Calculated properties

| compound | space group | system | method | remark | result |
|---|---|---|---|---|---|
| clean W(110) | - | tetrakis(dimethylamido)hafnium adsorbed on a full inhibitor layer of N,N-dimethylaniline (bound by PhNMe2 → C8H10N* + ½ H2; 2.0 per nm²), in-plane cell area 1.48 nm² | r2SCAN+rVV10 | not checked against measurements | molecular adsorption energy (negative if bound) -0.91 eV |
| gaseous CH3CH(CH3)NCCHNC(CH3)CH3 | - | - | PBE0-D3(BJ) | - | molecular dipole 1.89 D; HOMO eigenvalue -5.86 eV; calculated HOMO-LUMO gap 5.45 eV; vibrational energy at 0 K 543.9 kJ/mol; standard molar entropy at 298 K 455 J/(mol K) |
| Ni<sub>2</sub>Si | No. 62 | O hopping between interstitial positions | RPBE on rescaled r2SCAN geometries | not checked against measurements | activation energy for migration in the (001) plane neglecting zero-point energy 1.07 eV; migration energy E<sub>m</sub> within the (001) plane including r2SCAN ZPE 1.07 eV |
| TiN | No. 225 | Mn diffusion by exchange with a vacancy, replacing nitrogen, with a nitrogen-site vacancy as its partner | RPBE on r2SCAN geometries | the same calculation in r2SCAN missed its lab check | diffusion activation energy at constant vacancy concentration 2.00 eV |
| WSi2 | I4/mmm | Nb on W's site at the stacking fault on (110), with a shift of 1/4[1-11] | RPBE on r2SCAN geometries | not checked against measurements | ΔE<sub>seg</sub> (site adjacent to the fault plane, nearest position, negative = segregation favored) -0.091 eV; segregation energy at the lowest-energy site near the fault (negative = bound) -0.129 eV |
| a free-standing (001) film of 6 cation layers cut from β (C2/m) Ga2O3 | - | indexed on a 12.2 × 3.0 × 5.8 Å cell, 2×1 cell, with 1 NH3 taken up on each face per 37 Å² cell | r2SCAN+rVV10 | not checked against measurements | mean surface M–(μ_4-O) bond distance 2.01 angstrom; Bader partial charge averaged over surface oxygen atoms bridging 4 cations -1.31 e; mean metal–ligand bond length of surface OH species attached to 2 metal centres 1.97 angstrom; ⟨q<sub>Bader</sub>⟩ of μ_2-OH at the surface -0.67 e |
| bixbyite In<sub>2</sub>O<sub>3</sub> | - | In-site vacancy, charge +1, spin 1, on the In site with 6 O at a mean 2.19 Å, about C1 symmetry, nucleus: O with 3 In at 2.07 to 2.13 Å, 2.98 Å from the atom with the most spin | HSE06 | a lower, rearranged state exists; the state is in doubt | ¹⁷O A-tensor eigenvalue of smallest magnitude 0.29 MHz; intermediate-magnitude principal value of the ¹⁷O hyperfine tensor -0.83 MHz; largest-magnitude principal value of the ¹⁷O hyperfine tensor -8.35 MHz; A<sub>iso</sub>^core(¹⁷O) 2.54 MHz |
| cyclo[CH(SiCl<sub>3</sub>)CHCHCHCH]* → Cp(ads) + SiCl<sub>3</sub>* on the Si-terminated (10-12) surface of TaSi<sub>2</sub> | - | - | r2SCAN+rVV10//rev-vdW-DF2 | the same calculation in rev-vdW-DF2 missed its lab check | barrier height from the adsorbed reactant to the transition state 1.77 eV; apparent activation barrier, referenced to the gas-phase reactant 0.29 eV |
| isolated Li⁰–Se⁰ atom pair | - | lowest state found, head-on (180° c.m. scattering), c.m. energies | scalar-relativistic Hartree-Fock | not checked against measurements | classical turning point at 1 eV 1.636 angstrom; classical turning point at 3 eV 1.494 angstrom; classical turning point at 10 eV 1.242 angstrom; classical turning point at 30 eV 0.949 angstrom; classical turning point at 100 eV 0.671 angstrom; classical turning point at 300 eV 0.4694 angstrom |
| gaseous diethoxy(methyl)silane (SiHMe(OEt)2) | - | Si atom (bonded to H, 2 O and C), one molecule in free space | RPBE ΔSCF on r2SCAN+rVV10 geometries | - | Si 2p3/2 binding energy (referenced to the vacuum level, calibrated to one measured line) 106.84 eV; E<sub>B</sub>(Si 2p3/2) − E<sub>B</sub>(Si 2p3/2 of Si bonded to 4 H in gas-phase SiH<sub>4</sub>) -0.26 eV |
| a-SiO<sub>2</sub> (4.1 OH/nm²) | - | reaction C2H6ClOSi* + H* → C2H7ClOSi at a full inhibitor layer of dichlorodimethylsilane (bound by SiMe2Cl2 + H* → SiC2H6Cl* + HCl; 2.8 per nm²), in-plane cell area 1.45 nm² | ωB97M-V//r2SCAN+rVV10 | r2SCAN+rVV10 missed its lab check on layers' densities and losses; one patch of a glass that a learned potential made; the slab has a lower form | activation energy 1.95 eV; energy change of reaction, with the products still adsorbed 1.83 eV; reaction energy to the separated products 2.55 eV; energy required to desorb the gaseous product 0.72 eV |
| B1-phase Al<sub>0.83</sub>Sc<sub>0.17</sub>N with Y occupying 16.7% of cation sites | - | no applied stress, one SQS realization with cell contents Al<sub>32</sub>Sc<sub>8</sub>Y<sub>8</sub>N<sub>48</sub> | HSE06 on r2SCAN+rVV10 geometries | the same calculation in r2SCAN+rVV10 missed its lab check | energy above the wurtzite phase 214.3 meV per formula unit |
| AlTi<sub>2</sub>N | No. 194 | Ru dopant on an Al site | RPBE on r2SCAN geometries | not checked against measurements | dissolution energy of Ru with elemental bulk Ru and Al as reference states 0.55 eV |
| ReO<sub>2</sub> + F channel of gas-phase ReO<sub>2</sub>F dissociation | - | - | PBE0-D3(BJ)//ωB97X-D3(BJ) | not checked against measurements | BDE at 0 K 5.84 eV |
| InGaZnO<sub>4</sub> (amorphous, bare surface) | - | N atom (bonded to 2 C and Sn, and to In of the surface) of intact adsorbed Sn(NMe2)4, adsorption density 0.86 nm⁻² | HSE06 ΔSCF on r2SCAN+rVV10 geometries | not checked against measurements; one small patch, and a learned potential made the glass | N 1s binding energy shift with respect to N bound to 2 C and one Sn in gas-phase TDMASn 0.70 eV |
| HfO2 | Pca21 | vacancy of O, charge +1, spin 1/2, on the O site with 3 Hf at a mean 2.10 Å, about C1 symmetry, nucleus: Hf with 6 O at 2.03 to 2.18 Å, 3.9 Å from the atom with the most spin | HSE06 | the electron may be partly the host's own | integrated spin magnetization in the atom's Voronoi volume 0.183 electrons; net s-electron spin within the atom's projector augmented-wave sphere 0.003 electrons; net p-electron spin within the atom's projector augmented-wave sphere 0.005 electrons; d-orbital spin population in the atom's PAW sphere 0.070 electrons |
| β-Si<sub>3</sub>N<sub>4</sub>(0001) with NH<sub>2</sub> and NH coverages of 6.0 and 6.0 nm⁻² | - | etch step (*N)2(*NH)Ge(NH2) + HCl(g) → (*N)2(*NH)GeCl + NH3(g) (HCl replacing NH2; Ge in place of the reacting Si atom), A<sub>cell</sub> = 1.50 nm² | r2SCAN+rVV10 | the saddle covers only a later part of the step | change in the slab's outward dipole per simulation cell on going from the unreacted surface to the saddle point -0.35 e Å |
| gas-phase dissociative electron attachment e⁻ + SnCl(OEt) → Sn(OEt) + Cl⁻ | - | - | CCSD(T)//ωB97X-D3(BJ) | not checked against measurements | minimum energy thermochemically required for the reaction at 0 K 0.64 eV |
| PbZrO3 | Pbam | Sn on Pb's site, on the 4g site with 4 O neighbours at a mean 2.50 Å | DD-RSH-CAM | - | nearest-neighbour Sn–O distance, charge state +2 1.98 angstrom; off-center displacement of Sn (charge state +2) 0.56 angstrom; nearest-neighbour Sn–O distance, charge state 0 2.17 angstrom; off-center displacement of Sn (charge state 0) 0.19 angstrom; nearest-neighbour Sn–O distance, charge state -2 2.16 angstrom; off-center displacement of Sn (charge state -2) 0.24 angstrom |
| diamond-cubic Ge | Fd-3m | Zr on Ge's site, with the pure elements as reservoirs | r2SCAN with HSE06 band edges | an unsure finite-size correction; not checked against measurements | defect formation energy with E<sub>F</sub> halfway between the VBM and CBM 1.45 eV; equilibrium charge state for a mid-gap Fermi level 0.00 e |
| isolated Al⁰–Sn⁰ atom pair | - | lowest-lying state found, measured from the free-atom dissociation limit | scalar-relativistic CCSD(T) | not checked against measurements; the basis may hold a barely bound electron too tightly | V(r = 0.4 Å) 2317.2 eV |
| amorphous In-Ga-Zn-O (In:Ga:Zn = 1:1:4) | - | O atom (bonded to 1 Ga and 3 Zn; 2.72 Å from the defect) at an O vacancy holding one H (charge -1; as H on metal; the missing O was bonded to 1 In, 1 Ga and 2 Zn; nearest metals Zn at 1.6 Å, In at 1.6 Å, Zn at 2.1 Å, Zn at 2.4 Å and Ga at 2.9 Å) | r²SCAN | not checked against measurements; a learned potential made the glass; it may ionize in a larger cell; metals trap two of the electrons, and in HSE06 such forms are almost never as stable as charge +1; without the cell's charged background, about 0.2 eV higher per unit of positive charge; with the core hole its sign may differ | ΔE<sub>B</sub>(O 1s, initial state) with respect to the pristine-film O average 0.65 eV; O 1s binding energy shift without final-state effects, relative to the same atom in the absence of the defect -0.03 eV |
| the gas-phase reaction TiPh(NMe2)3 → Ti(NMe2)3 + Ph | - | - | PBE0-D3(BJ) | - | Ti-C bond distance to the departing ligand in the reactant complex 2.120 angstrom; Σ(Wiberg-Mayer bond orders) to the leaving ligand 0.72; k<sub>rel</sub> (relaxed force constant) of the bond undergoing dissociation 182 N/m; QTAIM charge of the leaving ligand in the reactant -0.58 e; vertical electronic dissociation energy (unrelaxed fragments) 358 kJ/mol |
| zinc at the [1-10] tilt Σ11 (113) symmetric coincidence-site-lattice grain boundary in FCC Cu | - | A = 0.85 nm² per solute | PBEsol | the same calculation in r2SCAN missed its lab check | minimum segregation energy over all sites, relative to a substitutional site in bulk Cu (negative if bound) -0.09 eV |
| CHCHCHCHCH(ads) on Mo<sub>5</sub>Si<sub>3</sub>(110) with Si termination | - | - | rev-vdW-DF2 | this method missed its lab check | ΔE<sub>f</sub> [CH<sub>4</sub>(g)/H<sub>2</sub>(g) reference] 4.84 eV |
| hcp Ru(0001) / Al-terminated Cmmm Al2Ti(001) junction | - | lower crystal first, 15:4 ratio of surface cells, max. strain 1.8%, 13° between close-packed directions of adjacent crystals | PBEsol | the same calculation in r2SCAN missed its lab check; an idealized interface | W<sub>ad</sub> of the Ru/Al<sub>2</sub>Ti interface with Ru below 4.20 J/m² |
| gas-phase dissociative ionization e⁻ + MoMeF4 → MoF4⁺ + CH3 + 2 e⁻ | - | - | r2SCAN-D4//ωB97X-D3(BJ) | not checked against measurements | minimum energy thermochemically required for the reaction at 0 K 11.13 eV |
| DMATMS adsorbed on the bare Ti(0001) surface | - | coverage 0.84 per nm², reacted: split into SiC5H14N (on Ti) and H (on Ti), 1 C-H bond opened | rev-vdW-DF2 | the same calculation in r2SCAN+rVV10 missed its lab check; the program warned about an electronic state; other products may be lower | adsorption energy of the reacted state relative to the gas-phase molecule (negative if exothermic) -2.73 eV |
| wurtzite-type AlN with magnesium substituted on 12.5% and zirconium on 12.5% of the cation sites | - | single-domain, fully relaxed Al<sub>36</sub>Mg<sub>6</sub>Zr<sub>6</sub>N<sub>48</sub> supercell, one special quasi-random structure | PBEsol | not checked against measurements | elastic constant C<sub>11</sub> 308 GPa; elastic constant C<sub>12</sub> 140 GPa; elastic constant C<sub>13</sub> 119 GPa; elastic constant C<sub>33</sub> 223 GPa; elastic constant C<sub>44</sub> 97 GPa |
| amorphous InGaO_x (In/Ga = 3/1) | - | O atom (neighbours In at 2.12 Å (which has 5 O), In at 2.17 Å (6 O), In at 2.17 Å (5 O)), sample 3, generated by quenching, no defect introduced, smeared by 1 eV, energy axis anchored to the peak position measured for ZnO | r2SCAN with half a core hole | not checked against measurements; a learned potential made the glass | O K-edge σ<sub>abs</sub> at peak 1 of 4 1.34 Mb; O K-edge absorption cross section at the 2nd of 4 peaks 0.85 Mb; O K-edge absorption cross section at the 3rd of 4 peaks 0.75 Mb; peak absorption cross section σ<sub>peak</sub> at the oxygen K edge (4th peak out of 4) 0.42 Mb |
| wurtzite GaN | - | Ga-site vacancy neighboring a B dopant on a Ga site, charge -1, spin 1, about C1 symmetry, nucleus: Ga with 4 N at 1.92 to 1.99 Å, 3.62 Å from the atom with the most spin | PBEsol on HSE06 geometries | - | e²qQ/h for ⁶⁹Ga 16.6 MHz; integrated spin magnetization in the atom's Voronoi volume -0.002 electrons |
| ZrHfO<sub>4</sub> | No. 7 | H at an interstitial site, ordered alloy, ground-state structure in each charge state | HSE06 | not checked against measurements | V<sub>rel</sub> (q = +1, E<sub>F</sub> = VBM) 1.9 Å^3; relaxation volume in charge state +1 with the Fermi level at the conduction band minimum 3.6 Å^3; dE_f/dε_∥ ((001) biaxial strain, tension positive, charge state +1, E<sub>F</sub> = E<sub>VBM</sub>) -28 meV/%; slope of defect formation energy vs. tensile strain, uniaxial stress along [100], charge +1, Fermi level at the valence band edge -34 meV/% |